Calculated properties

## IrSi (#62), bound C–vacancy pair, with the vacancy on the Ir site,, 3 Si and 1 Ir around C, counting the energy to form the vacancy, diamond as the C source, removed Ir placed in a pure Ir reservoir
RPBE on rescaled r²SCAN geometries results
remark: not checked against measurements
solution energy E_sol excluding zero-point energy: 3.58 eV

## Al2Cu (#140), interstitial F (F_i), most favorable site, F 2-fold coordinated to Al, μ_F referenced to HF consumed and H2 formed
PBEsol on rescaled r²SCAN geometries results
remark: not checked against measurements
solution energy E_sol excluding zero-point energy: -0.08 eV
ΔE_sol (with r2SCAN ZPE correction): -0.13 eV

## amorphous AlN, one Ne atom, at one cell's lowest site, centred 2.05 Å from the nearest atom of the undisturbed glass, closest contact Ne to N 2.55 Å
r²SCAN+rVV10 results
remark: not checked against measurements; a learned potential made the glass; bonds of the glass change
ΔE_sol (free gas → dissolved state, negative if exothermic): 0.62 eV
vibrational zero-point contribution to the solution energy E_sol: 0.04 eV

## interstitial Ru in amorphous Si3N4, defect charge +1, EF at mid-gap, mean over cells (lowest-energy site in each)
HSE06 on r²SCAN geometries results
remark: not checked against measurements; a learned potential made the glass; the guest binds to a flaw of the glass in some cells
insertion energy relative to an isolated Ru atom: -3.14 eV

## hydrogenated amorphous silicon carbonitride (SiCN:H) with 21% H (modelled as Si46N32C26H28), one NH3 molecule, at one cell's lowest site, centred 0.4 Å from the nearest atom of the undisturbed glass, closest contact N to Si 1.86 Å
r²SCAN+rVV10 results
remark: not checked against measurements; the glass is a bond-switching model; bonds of the glass change; for the intact gas, which may also react with the glass; counted from a lower form of the glass
ΔE_sol (free gas → dissolved state, negative if exothermic): -1.81 eV
vibrational zero-point contribution to the solution energy E_sol: 0.15 eV

## an extra K atom in amorphous AlN, charge +1, Fermi level at mid-gap, mean over cells' lowest sites
r2SCAN results
remark: not checked against measurements; a learned potential made the glass; the glass settled further in some cells
dissolution energy relative to bulk K: 1.11 eV
insertion energy relative to an isolated K atom: 0.26 eV

## Co interstitial in amorphous SiOCN with an H content of 11%, charge state 0, ground-state site in each structural model, averaged over models
r²SCAN+rVV10 on r²SCAN geometries results
remark: not checked against measurements; the glass is a bond-switching model
dissolution energy relative to bulk Co: 1.91 eV
insertion energy relative to an isolated Co atom: -2.98 eV

## TiSi2 (Fddd), interstitial Co
RPBE on r²SCAN geometries results
remark: not checked against measurements
dissolution energy of Co, referenced to bulk Co: 0.66 eV

## La_i in a-C:H with 36 at.% H, charge state 0, ground-state site in each structural model, averaged over models
r²SCAN+rVV10 on r²SCAN geometries results
remark: not checked against measurements; the glass is a bond-switching model; the glass settled further in some cells
dissolution energy relative to bulk La: 0.09 eV
insertion energy relative to an isolated La atom: -4.13 eV

## a-SiO2 (1 OH per 6 Si, Si36O75H6 supercell), one Ar atom, deepest energy well in a single cell, centered 3.49 Å from the closest atom of the undisturbed matrix, with a closest contact of 3.49 Å between Ar and O
r²SCAN on r²SCAN+rVV10 geometries results
remark: not checked against measurements; the glass is a bond-switching model
ΔE_sol (free gas → dissolved state, negative if exothermic): -0.09 eV

## MoSi2 (#139), substitutional Na on the Mo site (NaMo), rich limits from the elemental reference phases or the onset of spontaneous vacancy formation, neglecting secondary compound phases
RPBE on r²SCAN geometries results
remark: not checked against measurements; may not be converged with the cell's size
solution energy of Na under Mo-rich conditions, relative to bulk Na: 4.74 eV
solution energy of Na under Si-rich conditions, relative to bulk Na: 3.36 eV

## interstitial Na in amorphous W4N, atom relaxed after insertion at the largest voids, unweighted mean over sites
r2SCAN results
remark: not checked against measurements; a learned potential made the glass; the glass settled further at some sites
dissolution energy relative to bulk Na: 2.63 eV